DFT results

ordered Hf$_{0.5}$Zr$_{0.5}$N (P4/mmm, tetragonal)
functional: GGA-PBE
average DOS within approximately ±0.2 eV of the Fermi level: 0.311 states/eV per atom
mean Fermi speed: 10.17 10⁵ m/s
polycrystalline shear modulus in the Voigt-Reuss-Hill approximation: 154.1 GPa
VRH-averaged elastic modulus E: 386.1 GPa
elastic modulus C$_{11}$: 463.2 GPa
elastic modulus C$_{12}$: 211.8 GPa

InGa$_{4}$P$_{3}$As$_{2}$ (Cm, monoclinic), (010) surface, 4.0 Å film
functional: r²SCAN
electron affinity: 3.62 eV

W2MoS4Se2 (Cm), sheet, 1 layer
functional: rev-vdW-DF2
formation energy per atom: -0.79 eV/atom

ordered Sn$_{0.5}$Si$_{2.5}$N$_{4}$ (Pm, monoclinic)
functional: B3LYP
theoretical largest energy gap near the Fermi level: 4.912 eV
theoretical ε(lowest unoccupied) − ε(highest occupied): 4.912 eV

ordered Ge$_{1.5}$Si$_{1.5}$C (P3m1, trigonal), Al dopant on a Ge site (next to 1 Ge and 3 Si), 1 in 12
functional: r²SCAN
substitution energy: 0.50 eV

Cs2MoTlF6 (Fm-3m)
functional: GGA-PBE
largest local spin magnetic moment μ$_{spin}$: 1.693 μ_B

ordered Mg$_{0.5}$Zn$_{0.5}$O (I4$_{1}$/amd, tetragonal)
functional: r2SCAN+rVV10
theoretical band gap E$_{g}$: 2.56 eV
experiment: Mg0.5Zn0.5O (alloy): band gap 4.5 eV (film, metastable solid solution)

PbBr$_{2}$ (plumbous bromide) (Pnma, orthorhombic)
functional: LDA
m$_{e}$*: 0.39 m0

ordered Cs$_{0.5}$Na$_{1.5}$O (C2/m, monoclinic), (100) surface, 6.7 Å film
functional: GGA-PBEsol
mean nearest-neighbour (NN) spacing: 2.384 angstrom
separation of the film's two opposite outermost atomic planes: 5.661 angstrom
closest atom–atom distance: 2.317 angstrom

NbO (Pm-3m), neutral Nb vacancy, 24-atom cell
functional: GGA-PBEsol
average DOS within approximately ±0.4 eV of the Fermi level: 0.369 states/eV per atom

PbSn$_{4}$Se$_{5}$ (I4/mmm, tetragonal), (100) surface, 6.3 Å film
functional: GGA-PBEsol
mean nearest-neighbour (NN) spacing: 2.821 angstrom
separation of the film's two opposite outermost atomic planes: 4.101 angstrom
closest atom–atom distance: 2.702 angstrom

HgMg$_{3}$Zn$_{2}$S$_{4}$Se$_{2}$ (Cm, monoclinic)
functional: PW91
remark: doubtful: it includes the strain energy of another functional's geometry
formation energy per atom: -0.98 eV/atom

PdAl$_{2}$ (Fm$\bar{3}$m, cubic), (311) surface, 8.9 Å film
functional: r2SCAN+rVV10
surface energy γ: 1.87 J/m²

InNbO$_{3}$ (R3m, rhombohedral)
functional: GGA-PBEsol
density: 6.353 g cm⁻³
mean nearest-neighbour (NN) spacing: 2.040 angstrom
lattice constant a: 5.734 angstrom
c-axis length: 7.043 angstrom
average distance between Nb and its 6 nearest neighbours: 2.042 angstrom

ordered GaAs$_{0.5}$Sb$_{0.5}$ (P3m1, trigonal), (11$\bar{2}$0) surface, 10.6 Å film
functional: LAK
remark: doubtful: it includes the strain energy of another functional's geometry
surface energy γ: 0.47 J/m²

Sb$_{8}$S$_{6}$TeSe$_{5}$ (Pm, monoclinic)
functional: MACE-MPA-0+D3(BJ) (machine-learned potential)
polycrystalline shear modulus in the Voigt-Reuss-Hill approximation: 12.47 GPa
VRH-averaged elastic modulus E: 32.50 GPa
highest Γ-point phonon frequency of the simulation cell: 303.6 cm⁻¹
mixing energy relative to Sb$_{4}$S$_{3}$Se$_{3}$ and Sb$_{4}$S$_{3}$Te$_{3}$ in the P21/m structure: -1.444 meV atom⁻¹
Poisson's ratio (Hill): 0.303

CsBaI$_{3}$ (Pnma, orthorhombic), (100) surface, 9.1 Å film
functional: GGA-PBEsol
electron affinity: 2.29 eV

ordered La$_{2}$S$_{1.5}$Se$_{1.5}$ (Pmc2$_{1}$, orthorhombic)
functional: PET-OMAD-S+D3(BJ) (machine-learned potential)
formation energy per atom: -1.97 eV/atom

YSb (yttrium monoantimonide) (F$\bar{4}$3m, cubic), La dopant on an Y site, 1 in 16
functional: GGA-PBEsol
theoretical largest energy gap near the Fermi level: 1.298 eV
theoretical ε(lowest unoccupied) − ε(highest occupied): 1.298 eV

NiAl (nickel monoaluminide), (110)-oriented slab, about 14 Å thick, with Ti for the outermost Al
functional: GGA-PBE
electron work function: 4.11 eV

HgZnSeTe (P3m1, trigonal)
functional: Stillinger-Weber (force field)
elastic modulus C$_{44}$: 20.05 GPa
Poisson's ratio (Hill): 0.346
isotropic aggregate V$_{P}$: 3.380 km s⁻¹
transverse wave speed c$_{T}$ in a polycrystalline solid: 1.642 km s⁻¹
θ$_{D}$^el: 181.5 K

MoTe$_{4}$Br (P$\bar{1}$, triclinic), nanosheet, 1 layer
functional: LDA
IP: 5.26 eV

NbWSe4 (C2/m)
functional: rev-vdW-DF2
average DOS within approximately ±0.4 eV of the Fermi level: 0.512 states/eV per atom

Nb$_{4}$N$_{5}$ (I4/m, tetragonal), (001) surface, 8.6 Å film
functional: GGA-PBE
surface energy γ: 1.30 J/m²

SnGePCl (Pmn2$_{1}$, orthorhombic), nanosheet, 1 layer
functional: rev-vdW-DF2
mean nearest-neighbour (NN) spacing: 2.520 angstrom
vertical distance between the top and bottom atoms: 8.404 angstrom
lattice constant a: 3.919 angstrom
b: 4.792 angstrom

AgCd (Pm-3m), (110) surface, 7.0 Å film
functional: PW91
remark: doubtful: it includes the strain energy of another functional's geometry
surface energy γ: 0.73 J/m²

Ti$_{8}$N$_{5}$ (P$\bar{4}$m2, tetragonal), neutral C interstitial, 26-atom cell
functional: GGA-PBEsol
average DOS within approximately ±0.4 eV of the Fermi level: 0.537 states/eV per atom

ordered Si$_{0.5}$Ge$_{0.5}$ (P3m1, trigonal), As dopant on a Ge site (site 2 of 6), 1 in 18
functional: PET-OMat-S+D3(BJ) (machine-learned potential)
substitution energy: 0.32 eV

TaNbN2 (Imm2), (010) surface, 4.3 Å film
functional: HSE06
electron work function: 4.81 eV

TaVP$_{2}$ (Imm2, orthorhombic), (100) surface, 4.8 Å film
functional: GGA-PBEsol
average DOS within approximately ±0.2 eV of the Fermi level: 1.099 states/eV per atom

ordered CoGe$_{0.25}$Si$_{0.75}$ (R3, rhombohedral), In dopant on a Ge site, 1 in 4
functional: GGA-PBE
remark: doubtful: it includes the strain energy of another functional's geometry
substitution energy: 1.57 eV

TiV$_{3}$Co$_{3}$PdSi$_{4}$ (Pm, monoclinic)
functional: SevenNet-l3i5 (machine-learned potential)
formation energy per atom: -0.64 eV/atom